Computed values

* HfSe (0001) [P-6m2, hexagonal], terminated by half a layer of Se, with Hf beneath: r2SCAN tensile surface stress τ averaged over in-plane directions 2.6 N/m
* La5Si3O (100) [I4/mcm, tetragonal], terminated by 2 La, with Si beneath: r2SCAN tensile surface stress τ averaged over in-plane directions 0.8 N/m
* DyCoSn (001) [Pnma, orthorhombic], Dy-terminated, with Sn beneath: r2SCAN tensile surface stress τ averaged over in-plane directions 0.4 N/m
* Ga2GeSe (001) [I-42d, tetragonal], terminated by half a layer of Ga, with GeSe beneath: r2SCAN tensile surface stress τ averaged over in-plane directions 0.2 N/m
* BaMn2As2 (101) [I4/mmm, tetragonal], terminated by half a layer of Ba, with Mn beneath: r2SCAN tensile surface stress τ averaged over in-plane directions -0.3 N/m
* RbBiSiS4 (10-2) [P2_1/c, monoclinic], Bi-terminated, with 2 S beneath: r2SCAN+rVV10 tensile surface stress τ averaged over in-plane directions 0.0 N/m
* Ta3Sb (110) [Pm-3n, cubic], terminated by half a layer of Sb, with Ta beneath: r2SCAN tensile surface stress τ averaged over in-plane directions 3.0 N/m
* Sc4Sb3Se [Cmmm], (201) surface, ending in Sc4Sb3Se over Sc4Sb3Se: r2SCAN tensile surface stress τ averaged over in-plane directions 1.5 N/m
* Zn2BeO3 (100) [Imm2, orthorhombic], Zn2BeO3-terminated, with Zn2BeO3 beneath: r2SCAN tensile surface stress τ averaged over in-plane directions -0.5 N/m
* In2V2O7 (010) [Cm, monoclinic], In-terminated, with 2 O beneath: r2SCAN+U tensile surface stress τ averaged over in-plane directions -1.1 N/m
* Ca5Ge3 [I4/mcm], (001) surface, ending in half a plane of Ge over 2 Ca: r2SCAN tensile surface stress τ averaged over in-plane directions -0.9 N/m
* La9In3C2 (0001) [P-3m1, trigonal], La3In-terminated, with C beneath: r2SCAN tensile surface stress τ averaged over in-plane directions 0.9 N/m
* La3Au4Al2 (001) [C2/m, monoclinic], Au-terminated, with Al beneath: r2SCAN tensile surface stress τ averaged over in-plane directions 0.1 N/m
* FeCl2·2H2O [C2/m], (010) surface, ending in 2 H over O and FeCl2: r2SCAN+U+rVV10 tensile surface stress τ averaged over in-plane directions 0.1 N/m
* orthorhombic Co2P (100), Co-terminated, with Co, P, P, Co, Co and Co beneath: r2SCAN tensile surface stress τ averaged over in-plane directions -0.3 N/m
* VTe4 (100) [P4/mcc, tetragonal], Te-terminated, with Te and V beneath: r2SCAN+rVV10 tensile surface stress τ averaged over in-plane directions -0.8 N/m
* YTa2N4 (100) [Cmcm, orthorhombic], YTa2N4-terminated, with YTa2N4 beneath: r2SCAN tensile surface stress τ averaged over in-plane directions 1.2 N/m
* MoSi [P4/nmm], (110) surface, ending in MoSi over MoSi: r2SCAN tensile surface stress τ averaged over in-plane directions 3.2 N/m
* CsDyMo2O8 (100) [P2/c, monoclinic], terminated by half a layer of Cs, with O beneath: r2SCAN (remark: 4f levels left out) tensile surface stress τ averaged over in-plane directions -0.2 N/m
* YAgSn2Se4 (100) [P2/m, monoclinic], terminated by half a layer of AgSn, with 2 Se beneath: r2SCAN+rVV10 tensile surface stress τ averaged over in-plane directions 0.0 N/m
* GdFe2Si2 [I4/mmm], (101) surface, ending in half a plane of Gd over Fe: r2SCAN tensile surface stress τ averaged over in-plane directions 0.0 N/m
* α-PbO2 [Pbcn], (010) surface, ending in 2 O over Pb: r2SCAN tensile surface stress τ averaged over in-plane directions 1.9 N/m
* Ca2Zn6Ga [P-3m1], (10-11) surface, ending in Ca over Zn: r2SCAN tensile surface stress τ averaged over in-plane directions 0.7 N/m
* BaCaSn3 (110) [Cmce, orthorhombic], Sn-terminated, with Sn beneath: r2SCAN tensile surface stress τ averaged over in-plane directions 0.1 N/m